Calculated properties

Compound & Symmetry & System & Method & Remark & Result \\
\hline
monoclinic Ga$_{2}$O$_{3}$ & - & Ca–Ga defect pair (Ca$_\text{Ga}$–Ga$_\text{i}$), charge +1, spin 1/2, on the Ga site with 6 O at a mean 2.00 Å, about C1 symmetry, nucleus: O with 4 Ga at 1.90 to 2.11 Å, 2.92 Å from the atom with the most spin & r²SCAN on HSE06 geometries & this charge is never the stable one & quadrupole coupling eQVzz/h of ¹⁷O -1.93 MHz; net spin on the atom (in its Voronoi cell) 0.068 electrons \\
reaction RuO(cymene)* → Ru(cymene)* + O* on Ru(10-11) & - & cymene: p-cymene & harmonic transition-state theory on RPBE//rev-vdW-DF2 & - & log10 of the backward rate constant in s⁻¹ (300 °C, per site at unit coverages) 0.4 \\
WSi$_{2}$ & I4/mmm, no. 139 & Pd diffusion by exchange with a vacancy, on W's site, paired with a vacancy of W & optB86b-vdW on r²SCAN geometries & not checked against measurements; an upper bound; activation energies built on it missed their lab check & migration barrier (within the (001) plane) 6.40 eV; upper bound on the migration barrier (in all three dimensions) 7.34 eV; top of the highest hop in which the guest moves (above the lowest guest-vacancy pair) 2.92 eV \\
Y at the Σ5 symmetric tilt grain boundary with [001] tilt axis and (310) GB plane in bcc Mo & - & one solute atom per 0.78 nm² & GGA-PBEsol & only its sign in r2SCAN was checked against measurements & Rice-Wang change in the work of separation per solute atom (negative if embrittling) (solute at its most stable site on either fracture surface) -2.39 eV \\
TS2 for Si–N bond cleavage in Si(NHSiH$_{3}$)(NH$_{2}$)$_{2}$–NH$_{2}$ (silicon nitride cluster model) by H$_{2}$F$_{3}$⁻ in water & - & 3 further explicit waters, etchant at 1 mol/L, associative path; at this point: Si-N breaks and H transfer & B3LYP-D4/C-PCM & - & Si-N distance (bond to the leaving group) 2.818 Å; magnitude of the imaginary frequency 72 cm-1 \\
one adsorbed indium atom at a step with a triangular microfacet (B type) on the (0001) surface of hafnium & - & - & GGA-PBEsol & - & energy at the step's foot relative to the terrace -0.567 eV \\
O_i near the a-HfO$_{2}$/a-Al$_{2}$O$_{3}$ interface & - & 0.9 Å into the amorphous HfO2 from interface 1, bonded to 1 Hf + 1 O at charge +2, bonded to 2 Al + 1 Hf at charge -2 & r²SCAN & one site in one model; the glass itself may hold the carrier; includes a wider rearrangement of the stack; not converged with the cell's size; its depth differs with its charge; the same calculation in HSE06 missed its lab check & transition level above valence band of amorphous HfO2 (0/-2) 0.81 eV \\
substitutional Pd at a top-layer Si site of the Si-terminated PtSi(011) surface & - & axes b < a < c & rev-vdW-DF2 & this method missed its lab check on pure metals & substitution energy (Pd taken from solid Pd, Si returned to solid Si) 0.85 eV; segregation energy (from the like site 5.1 Å deep, negative if this site is favored) -0.09 eV \\
CF3C(O)CC(CF3)O adsorbed on Rh(100) & - & - & r²SCAN+rVV10//rev-vdW-DF2 & the same calculation in rev-vdW-DF2 missed its lab check & formation energy (against H2O(g), CH4(g), HF(g) and H2(g)) 8.36 eV \\
α-cristobalite SiO$_{2}$(101) surface with 4.9 single silanol groups per nm² & - & C atom (in a molecule with no bond to the surface; bonded to O and 2 C; one of 4 alike) of intact adsorbed Ni(acac)2, coverage 0.61 per nm² & r²SCAN ΔSCF on r²SCAN+rVV10 geometries & not checked against measurements & initial-state part of the C 1s shift (relative to C bonded to O and 2 C in gaseous Ni(acac)2) 1.19 eV \\
intermediate minimum along the reaction coordinate for Si–O scission by HF in the water-solvated SiGe model cluster Si(GeH$_{3}$)$_{3}$-OH & - & 3 further explicit waters, etchant at 1 mol/L, associative path; at this point: adduct & B3LYP-D4/C-PCM & - & Si-O distance (bond to the leaving group) 1.718 Å; Si-F distance (new bond) 1.839 Å; angle between the new bond and the bond to the leaving group 87 degrees \\
4H-SiC & P6$_{3}$mc, no. 186 & Mo atom occupying a Si lattice site, 4H polytype, charge 0, spin 1, on the quasi-cubic site of Si, about C3v symmetry, nucleus: C with 3 Si at 1.86 to 1.87 Å and 1 Mo at 2.02 Å, 2.02 Å from the atom with the most spin, mean of 3 alike & HSE06 & - & principal ¹³C hyperfine value (smallest in size) -11.2 MHz; principal ¹³C hyperfine value (middle in size) -12.7 MHz; principal ¹³C hyperfine value (largest in size) -13.5 MHz; core-polarization part of the isotropic ¹³C hyperfine coupling 1.08 MHz \\
SiHCl$_{3}$* → SiHCl$_{2}$* + Cl* step on IrSi(011) with Si termination, axes b < a < c, and 19.1 Ir per nm² preadsorbed & - & 1.57 nm² cell & r²SCAN+rVV10//rev-vdW-DF2 & the same calculation in rev-vdW-DF2 missed its lab check on clean surfaces' barriers; the surface itself rearranges; it may split as it lands; the saddle is mainly another motion than the bond's breaking & activation barrier from the adsorbed reactant 0.15 eV \\
a-InZnO (In:Zn = 1:5) & - & H atom (neighbours Zn at 1.61 Å (which has 3 O), Zn at 1.73 Å (3 O); nearest O at 2.54 and 2.71 Å) at an O vacancy holding one H (charge +1; as H on metal; the missing O was bonded to 1 In and 3 Zn; nearest metals Zn at 2.1 Å, Zn at 2.2 Å, Zn at 2.4 Å, In at 2.4 Å and Zn at 3.1 Å) & HSE06 on r²SCAN geometries & such values missed their lab check, which had only other elements; a learned potential made the glass & quadrupole coupling C_Q of ²H 0.062 MHz; field-gradient asymmetry η 0.55 \\
structurally reorganized variant of NH$_{2}$- and NH-bearing amorphous Si$_{3}$N$_{4}$ & - & recoil ejection of N from the surface, kick along the outward normal to the N atom, which has 3 N-Si bonds to the surface and lies 2.80 Å below the highest atom, 1.16 nm² cell at 0 K, one trajectory after a recoil of 11.79 eV & r²SCAN molecular dynamics & a learned potential made the glass & force pulling the N back (at 4.35 fs) 6.97 eV/Å; force pulling the N back (at 9.57 fs) 8.87 eV/Å; force pulling the N back (at 17.35 fs) 2.49 eV/Å; force pulling the N back (at 27.85 fs) 1.11 eV/Å; force pulling the N back (at 41.35 fs) 0.33 eV/Å; force pulling the N back (at 57.85 fs) 0.15 eV/Å \\
gaseous PtOCl2 & - & name: dichlorooxoplatinum & binary-encounter-Bethe (BEB) theory on G0W0 levels//ωB97X-D3(BJ) & not checked against measurements; a ground state's spin is unsure & total electron-impact ionization cross section at 12 eV 0.222 Å²; total electron-impact ionization cross section at 15 eV 1.76 Å²; total electron-impact ionization cross section at 20 eV 4.90 Å²; total electron-impact ionization cross section at 30 eV 9.21 Å²; total electron-impact ionization cross section at 50 eV 12.8 Å²; total electron-impact ionization cross section at 70 eV 13.6 Å² \\
a-GaZnO (Ga:Zn = 1:2) & - & O atom (bonded to 1 Ga and 2 Zn; 1.71 Å from the defect) at interstitial H (charge -1; as a hydroxyl; nearest metals Zn at 2.4 Å, Zn at 2.4 Å, Zn at 2.4 Å, Zn at 2.7 Å and Ga at 2.9 Å) & HSE06 on r²SCAN geometries & such values missed their lab check; a learned potential made the glass; it may ionize in a larger cell; metals trap two of the electrons, and in HSE06 such forms are almost never as stable as charge +1; includes a lasting rearrangement of the glass & quadrupole coupling C_Q of ¹⁷O 3.37 MHz \\
one adsorbed cobalt atom at a step with a triangular microfacet (B type) on the (0001) surface of magnesium & - & - & r²SCAN+rVV10 & the adatom is metastable, as it's lower once it enters or rearranges the surface & distance to the nearest Mg atom (at the step's foot) 2.54 Å; magnitude of its Hirshfeld spin moment (at the step's foot) 2.05 μB \\
Al$_{2}$O$_{3}$-covered 4H-SiC(0001) & - & O atom (bonded to 4 Al at 1.85 to 2.27 Å; 2.4 Å from the defect's centre; 2.2 Å into the amorphous Al2O3 from the interface at the C face (000-1) of 4H-SiC) at an O vacancy (charge +2; 2.1 Å into the amorphous Al2O3 from the interface at the C face (000-1) of 4H-SiC) in a stack & r²SCAN ΔSCF on HSE06 geometries & atoms' shifts narrowly missed their lab check; one small model of the interface; includes a wider rearrangement of the stack & core-level O 1s binding-energy shift (relative to the same atom without the defect) 1.61 eV \\
wet-etch step in which aqueous OH⁻ and N(CH$_{3}$)$_{4}$⁺ together break the Si-Ge bond of the SiGe model Si(OH)$_{3}$-GeH$_{3}$ & - & 3 further explicit waters, etchant at 1 mol/L, its parts already together, associative path & ωB97M-V/SMD//B3LYP-D4 & this method missed its lab check & electronic energy of the product complex relative to the separated reactants -172.8 kJ/mol \\
adlayer of CO on the Al-terminated (10$\bar{1}$1) surface of Ni$_{2}$Al$_{3}$ & - & 1.21 nm² cell & optB88-vdW//rev-vdW-DF2 & not checked against measurements; a forced packing, past saturation & mean adsorption energy per adsorbate (negative if bound) (13.2 per nm²) -0.69 eV \\
ScAl$_{3}$ & Pm$\bar{3}$m, no. 221 & L12 structure, under a constant hydrostatic pressure of 8 GPa, in tension along [100], other stresses relaxed, stress and strain counted from the hydrostatic state & r²SCAN & past the first instability in r2SCAN & distance between the Al-Al neighbours that the load stretches most (at 47.5% tensile strain) 3.489 Å \\
Al(dmap)I2 adsorbed on Al/Cu-terminated θ-CuAl2(101) & - & dmap: 1-dimethylamino-2-propoxide & rev-vdW-DF2 & some starts fell apart, so it may be short-lived & shortest bond from adsorbate Al to surface Cu 2.35 Å; shortest bond from adsorbate Al to surface Al 2.96 Å; shortest bond from adsorbate O to surface Al 1.96 Å; shortest bond from adsorbate N to surface Al 2.21 Å; shortest bond from adsorbate I to surface Al 2.76 Å; longest C-C bond length within the adsorbate 1.54 Å \\
fluorinated anatase TiO2(101), with 5.2 terminal F and 5.2 bridging F per nm² & - & O atom (bonded to H and C, and to Ti of the surface; donating an H bond to F) of intact adsorbed MeOH, coverage 0.86 per nm² & PBEsol ΔSCF on r²SCAN+rVV10 geometries & its lab check passed, but had no case like this & core-level O 1s binding energy (from the vacuum level of the adsorbate-free surface, calibrated to one measured line) 539.80 eV; core-level O 1s binding-energy shift (relative to the substrate's own line) 2.55 eV \\
amorphous mixed oxide of indium, gallium and zinc in the atomic proportions 2:1:1 & - & In atom (bonded to 6 O; to 5 O without the defect; 3.45 Å from the defect) at interstitial H (charge +1; as a hydroxyl; nearest metals Zn at 2.6 Å, In at 2.7 Å, In at 3.0 Å, In at 3.0 Å and In at 3.0 Å) & r²SCAN & such values missed their lab check, which had only other elements; a learned potential made the glass; includes a lasting rearrangement of the glass & quadrupole coupling C_Q of ¹¹⁵In 192 MHz; field-gradient asymmetry η 0.80 \\
amorphous In-Ga-Zn oxide (In:Ga:Zn = 4:2:3) & - & In atom (bonded to 5 O and 1 H; to 5 O without the defect; 2.08 Å from the defect) at an O vacancy holding one H (charge -1; as H on metal; the missing O was bonded to 3 In and 1 Zn; nearest metals In at 2.0 Å, In at 2.0 Å, Zn at 2.3 Å, In at 2.7 Å and Zn at 3.2 Å) & r²SCAN & such values missed their lab check, which had only other elements; a learned potential made the glass; it may ionize in a larger cell; metals trap two of the electrons, and in HSE06 such forms are almost never as stable as charge +1 & quadrupole coupling C_Q of ¹¹⁵In 194 MHz; field-gradient asymmetry η 0.86 \\
gas-phase ligand exchange Co(acac)2 + SiCl$_{4}$ → Co(acac)Cl + SiCl$_{3}$OC(CH$_{3}$)(CHC(CH$_{3}$)(O)) & - & acac: acetylacetonate & PBE0-D3(BJ)//ωB97X-D3(BJ) & not checked against measurements & transition-state enthalpy at 298 K (relative to the separated reactants, quartet path, step 2 of 2) 7.8 kJ/mol \\
SiMe3Cl adsorbed on hydroxylated monoclinic ZrO2(-111), with 2.3 terminal OH, 2.3 bridging OH and 2.3 H2O per nm² & - & coverage 0.75 per nm², intact & r²SCAN+rVV10 & at best metastable, as a reacted form is lower in r2SCAN+rVV10 & shortest bond from adsorbate Cl to surface Zr 3.06 Å; shortest hydrogen bond (O-H···Cl, from the surface's H to the acceptor) 2.57 Å; largest change in Si-Cl bond length on adsorption 0.043 Å; largest change in Si-C bond length on adsorption -0.012 Å \\
IrO2 & P42/mnm & dissolved In, rich limits set by the pure elements or spontaneous vacancies, ignoring other compounds & optB86b-vdW on r²SCAN geometries & not checked against measurements; this route is in doubt & equilibrium activation energy of diffusion as an interstitial, from its most stable site (Ir-rich) 5.82 eV; equilibrium activation energy of diffusion as an interstitial, from its most stable site (O-rich) 8.66 eV \\
a shorted capacitor of polar (Pca21) Hf0.5Zr0.5O2 (001) between Mo(110) electrodes & - & 8 cation planes thick, ordered alloy, bcc Mo strained to fit the film, abrupt single-domain model, polarization counted from cubic fluorite, with Mg in place of all the outermost cations and 1 O removed for each outermost cation at its top interface, polarized away from the top interface & r²SCAN+rVV10 & the same calculation in HSE06 missed its lab check; the film became distorted at an interface & electron barrier (interface that the polarization points away from) 2.49 eV; electron barrier (interface that the polarization points toward) 1.39 eV; hole barrier (interface that the polarization points away from) 2.12 eV; hole barrier (interface that the polarization points toward) 3.22 eV \\
CoSi & P213 & B20 structure, in tension along [100], other stresses relaxed & r²SCAN & - & true tensile stress (at 15% tensile strain) 22.5 GPa; true tensile stress (at 17.5% tensile strain) 23.4 GPa; true tensile stress (at 20% tensile strain) 24.1 GPa; true tensile stress (at 22.5% tensile strain) 24.7 GPa; true tensile stress (at 25% tensile strain) 24.7 GPa; true tensile stress (at 27.5% tensile strain) 24.5 GPa \\
wurtzite GaN & - & N on the Ga site, charge -2, spin 1, about C1 symmetry, nucleus: Ga with 4 N at 1.93 to 1.96 Å, 5.55 Å from the atom with the most spin & DD-PBE0 on HSE06 geometries & the state is in doubt; the ground state is unsure; the isotropic part lacks core polarization & isotropic ⁶⁹Ga hyperfine coupling a 8.84 MHz; axial ⁶⁹Ga hyperfine coupling b (A∥ = a + 2b) 0.59 MHz \\